Formula; Space group; Case; Method; Theoretical band-gap energy [eV]; experimental value
forsterite (Mg2SiO4); Pnma; -4.5% uniaxial strain along [100]; LDA; 4.60; unstrained Mg2SiO4 (forsterite, Pnma): band gap 8.7 eV (300 K, normal-incidence specular reflectance)